formula; symmetry; method; remark; maximum atom-resolved spin moment [Bohr magnetons]
barium iron oxide BaFe₂O₆; P3̄1m, no. 162; WC; not the ground state; 2.182